First-principles data

formula, space group, system, theory, remark, result
Ir1 Re3, "Pm-3m, no. 221", -, HSE06 hybrid DFT, -, density of states within about 0.2 eV of the Fermi level 0.549 states/eV per atom; mean Fermi velocity 7.223 10⁵ m/s
Al3As2Sb, P-3m1, -, r2SCAN meta-GGA, -, density of states within about 0.2 eV of the Fermi level 0.292 states/eV per atom
TaRuFeIn, F-43m, -, r2SCAN+SOC, -, density of states within about 0.2 eV of the Fermi level 0.149 states/eV per atom
HfCuPb, P63/mmc, -, rVV10, doubtful, density of states within about 0.2 eV of the Fermi level 0.368 states/eV per atom
Ca1 Ga2 Y1 Zn2, "P-3m1, no. 164", -, r2SCAN meta-GGA, -, density of states within about 0.2 eV of the Fermi level 0.379 states/eV per atom
P1 Sr1, "P63/mmc, no. 194", starting model isostructural with NiAs, MS-PBEl, -, density of states within about 0.2 eV of the Fermi level 1.092 states/eV per atom; mean Fermi velocity 3.193 10⁵ m/s
N1 V2 Zr1, "Cmmm, no. 65", at p = 10 GPa, revTPSS, -, density of states within about 0.2 eV of the Fermi level 0.916 states/eV per atom; mean Fermi velocity 2.253 10⁵ m/s
ZrNb2Ti3Ge2Si, Amm2, "+2.4% biaxial strain in the (010) plane, other dimensions held", rMS-RPBEl, -, density of states within about 0.2 eV of the Fermi level 0.346 states/eV per atom
N1 O1 Zr3, "R-3, no. 148", -, MS0, -, density of states within about 0.2 eV of the Fermi level 0.463 states/eV per atom
Al1 Fe1 Mn1 W1, "F-43m, no. 216", -, DFT-LDA, -, density of states within about 0.2 eV of the Fermi level 0.265 states/eV per atom; mean Fermi velocity 2.221 10⁵ m/s
BaRh2Sn, Pmmn, -, r2SCAN+D3(BJ)+SOC, -, density of states within about 0.2 eV of the Fermi level 0.557 states/eV per atom; energy relative to the R-3m structure 15.52 meV/atom
Ca2 O3 Ta1, "Immm, no. 71", at p = 12 GPa, mBEEF, -, density of states within about 0.2 eV of the Fermi level 0.367 states/eV per atom
Ag3 Cu1 La1 Si2, "Amm2, no. 38", +3% biaxial (001) strain at constant perpendicular cell length, vdW-DF2, -, density of states within about 0.2 eV of the Fermi level 0.368 states/eV per atom
Pt1 Sn1 Ti1, "P63/mmc, no. 194", in the TiPtAl lattice, DFT-LDA, -, density of states within about 0.2 eV of the Fermi level 0.670 states/eV per atom
As2 B2 N1 Sb1, "Imm2, no. 44", at p = 1 GPa, rev-vdW-DF2, -, density of states within about 0.2 eV of the Fermi level 0.245 states/eV per atom
Ag4 Au4 Ge1, "I4/mmm, no. 139", -, HSE12s, -, density of states within about 0.2 eV of the Fermi level 0.243 states/eV per atom
La3 Ni2, "I4/mmm, no. 139", -, HSE06 hybrid DFT, -, density of states within about 0.2 eV of the Fermi level 0.889 states/eV per atom
Cu7 Pb1, "Fm-3m, no. 225", -, HSE06 hybrid DFT, -, density of states within about 0.2 eV of the Fermi level 0.240 states/eV per atom
Ca3 Cu2 O5, "Immm, no. 71", +1% biaxial (010) strain at constant perpendicular cell length, DFT-LDA, -, density of states within about 0.2 eV of the Fermi level 0.237 states/eV per atom
S3 Si2, "P-31m, no. 162", -, rev-vdW-DF2, -, density of states within about 0.2 eV of the Fermi level 0.366 states/eV per atom
In1 La2 Ni4 Si3, "P-4m2, no. 115", -, LAK, -, density of states within about 0.2 eV of the Fermi level 0.648 states/eV per atom
Mn2Fe5Zn, I4/mmm, -, DFT (PBEsol), doubtful, density of states within about 0.2 eV of the Fermi level 0.948 states/eV per atom; spin polarisation near the Fermi level -5.22 %; shear modulus (Hill average) 105.3 GPa; Young's modulus (Hill average) 266.8 GPa; elastic constant C11 271.4 GPa; elastic constant C12 177.2 GPa
Ag4 Au5 Zn1, "P2/m, no. 10", "under uniaxial strain of +1% in the [100] direction, other dimensions fixed", MGGAC, -, density of states within about 0.2 eV of the Fermi level 0.266 states/eV per atom
C1 Ga1 Ti3, "Pm-3m, no. 221", biaxially strained by +1.5% in the (001) plane, r2SCAN meta-GGA, -, "density of states within about 0.2 eV of the Fermi level 0.608 states/eV per atom; energy relative to the unstrained cell 7.513 meV/atom; mean in-plane stress, positive in tension 5.428 GPa"
Al2 Cu1 Ti2, "I4mm, no. 107", biaxially strained by +1% in the (001) plane, WC, -, density of states within about 0.2 eV of the Fermi level 0.675 states/eV per atom
Ir1 Pd1 Pt2 Si4, "Pm, no. 6", -2.4% uniaxial strain parallel to [001], DFT (PBEsol), -, "density of states within about 0.2 eV of the Fermi level 0.230 states/eV per atom; energy relative to the unstrained cell 5.673 meV/atom; uniaxial stress, positive in tension -5.100 GPa"
Co2 Cu1 Ni1, "P21/m, no. 11", +3% uniaxial strain parallel to [100], SOGGA, -, density of states within about 0.2 eV of the Fermi level 1.094 states/eV per atom; spin polarisation near the Fermi level -69.03 %; largest spin moment on one atom 1.646 μB
Ge2 Sn1 Te4, "C2/m, no. 12", -, r2SCAN meta-GGA, -, density of states within about 0.2 eV of the Fermi level 0.381 states/eV per atom
Ge5 Mo1 Nb2 Si1, "C2, no. 5", -, MVS, -, density of states within about 0.2 eV of the Fermi level 0.296 states/eV per atom
Al1 Cu1 Pt1 Ru1, "F-43m, no. 216", -, AM05, "doubtful: the average over energy may be far from the value at the Fermi level itself, and can even change the other way", density of states within about 0.2 eV of the Fermi level 1.299 states/eV per atom
LaAg3AuSi2, Amm2, -, vdW-DF-C09, "doubtful: the k-mesh, or the interpolation on it, may be too coarse", density of states within about 0.2 eV of the Fermi level 0.314 states/eV per atom
Mo3NbCN2, Imm2, -, DFT-LDA, -, density of states within about 0.2 eV of the Fermi level 0.518 states/eV per atom